According to DFT-HSE06, a V_B center in YBO2Se [Cmc21, no. 36] has a transition level (-/+) above Ev of 0.82 eV, a transition level (-/+) below Ec of 2.46 eV, a transition level (3-/-) above Ev of 2.10 eV and a transition level (3-/-) below Ec of 1.19 eV.